Simulation summary

* In2CaSr2As4 [#12]: r²SCAN+rVV10 effective mass of electrons 0.28 m_0
* NiHgCsF6 [#74]: r²SCAN+U effective mass of electrons 3.30 m_0
* ScSr2AsO6 [#225]: r2SCAN effective mass of electrons 0.56 m_0
* Cu3Nd3Sb4 [#220]: r2SCAN effective mass of electrons 0.25 m_0
* Cr2InTlO8 [#164]: r2SCAN effective mass of electrons 5.60 m_0
* Sr2TeCl2 [P-3m1]: r²SCAN+rVV10 effective mass of electrons 0.56 m_0
* CaGaTaO5 [C2/c]: r2SCAN effective mass of electrons 0.88 m_0
* SnZnCaO4 [#74]: r2SCAN effective mass of electrons 0.34 m_0
* C13H16N2O6S [#1]: r²SCAN+rVV10 effective mass of electrons 11.00 m_0
* RbIO2F2 [#29]: r2SCAN effective mass of electrons 1.60 m_0
* C14H13N5O5 [P-1]: r²SCAN+rVV10 effective mass of electrons 13.00 m_0
* CoGeTe [Pbca]: r2SCAN effective mass of electrons 0.80 m_0
* C7H8N2O4S [#2]: r²SCAN+rVV10 effective mass of electrons 15.00 m_0
* ScMn2O5 [#55]: r²SCAN+U effective mass of electrons 3.00 m_0
* Ba2ScUS6 [P21/c]: r²SCAN+rVV10 effective mass of electrons 4.00 m_0
* NbScRa2O6 [#225]: r2SCAN effective mass of electrons 0.76 m_0